First-principles data

Ti2Ta2Mo [C2/m]; r2SCAN; permittivity at 633 nm (ε1) -2.8; permittivity at 633 nm (ε2) 19
Ca2Au3Zn [Cm]; r2SCAN; permittivity at 633 nm (ε1) -3.8; permittivity at 633 nm (ε2) 12
VB [Pnma]; r2SCAN; permittivity at 633 nm (ε1) 3.2; permittivity at 633 nm (ε2) 22
BaC8 [P6/mmm]; r2SCAN; permittivity at 633 nm (ε1) -4.6; permittivity at 633 nm (ε2) 2.7